WTi3C4 in Amm2 | TM | electronic DOS in a window of about ±0.2 eV centered on the Fermi energy: 0.419 states/eV per atom
FePbF6 in R-3, on the lattice of FeSnF6 | DFT-PBEsol | electronic DOS in a window of about ±0.2 eV centered on the Fermi energy: 0.805 states/eV per atom | degree of spin polarisation around E_F: -100 % | largest single-site spin moment (m_max): 1.615 μB
IrRh7 in Fm-3m | DFT-PBEsol | electronic DOS in a window of about ±0.2 eV centered on the Fermi energy: 1.282 states/eV per atom | G_VRH: 183.3 GPa | VRH Young's modulus: 458.8 GPa | elastic stiffness constant C11: 489.1 GPa | elastic stiffness constant C12: 217.4 GPa | elastic stiffness constant C44: 224.0 GPa
Zr4B2SbS in P-6m2 | DFT-PBEsol (remark: doubtful: the average over energy may be far from the value at the Fermi level itself, and can even change the other way) | electronic DOS in a window of about ±0.2 eV centered on the Fermi energy: 0.359 states/eV per atom
Ge5Si2C in P3m1, -1.5% uniaxial strain along [11-20] | WC | electronic DOS in a window of about ±0.2 eV centered on the Fermi energy: 0.091 states/eV per atom
LuTe in P-6m2, on the lattice of ZrTe | DFT (r2SCAN) | electronic DOS in a window of about ±0.2 eV centered on the Fermi energy: 0.904 states/eV per atom | average v_F: 4.036 10⁵ m/s
CsCl-type RuAl, +1.5% shear strain between [001] and [110] | TM | electronic DOS in a window of about ±0.2 eV centered on the Fermi energy: 0.789 states/eV per atom | average v_F: 5.582 10⁵ m/s | elastic strain energy: 1.311 meV per atom | shear stress τ: 2.114 GPa
Ca2PtAuP2 in P-6m2, +1.5% biaxial strain in the (001) plane | optPBE-vdW | electronic DOS in a window of about ±0.2 eV centered on the Fermi energy: 0.305 states/eV per atom | elastic strain energy: 2.866 meV per atom | mean in-plane stress (negative in compression): 1.536 GPa
L12 Fe3Ga, +1.5% shear strain between [001] and [110] | r2SCAN+SOC | electronic DOS in a window of about ±0.2 eV centered on the Fermi energy: 0.406 states/eV per atom | largest single-site spin moment (m_max): 2.553 μB | magnitude of the largest atomic orbital magnetic moment: 0.048 μB [experiment: unstrained Fe3Ga (Fm-3m): ordered moment 2.18 μB (for Fe, 298 K, site D)]
ordered HfSe1.5Te0.5 in P3m1, -1.5% uniaxial strain along [1-100] | DFT (r2SCAN) | electronic DOS in a window of about ±0.2 eV centered on the Fermi energy: 0.149 states/eV per atom
Si3GeSn2 in P3m1 | PBEsol+SOC | electronic DOS in a window of about ±0.2 eV centered on the Fermi energy: 0.023 states/eV per atom
MnCo5Ni2 in I4/mmm, on the lattice of MnCo5Pt2 | AM05 | electronic DOS in a window of about ±0.2 eV centered on the Fermi energy: 1.213 states/eV per atom | degree of spin polarisation around E_F: -68.57 % | largest single-site spin moment (m_max): 3.198 μB
AgHf2Ti in P4/mmm | DFT-PBEsol | electronic DOS in a window of about ±0.2 eV centered on the Fermi energy: 0.902 states/eV per atom | average v_F: 2.650 10⁵ m/s | G_VRH: 50.36 GPa | VRH Young's modulus: 132.7 GPa | elastic stiffness constant C11: 195.3 GPa | elastic stiffness constant C12: 56.19 GPa
InNi2Si2 in I4/mmm | hybrid DFT (HSE06) | electronic DOS in a window of about ±0.2 eV centered on the Fermi energy: 0.339 states/eV per atom
3R-NbS2, +4.5% shear strain between [11-20] and [0001] | r2SCAN+D3(BJ) | electronic DOS in a window of about ±0.2 eV centered on the Fermi energy: 0.922 states/eV per atom | average v_F: 2.200 10⁵ m/s | elastic strain energy: 1.309 meV per atom | shear stress τ: 0.479 GPa
Mo3TiC4 in Cmmm, on the lattice of Nb3TiC4 | LDA (VWN) | electronic DOS in a window of about ±0.2 eV centered on the Fermi energy: 0.551 states/eV per atom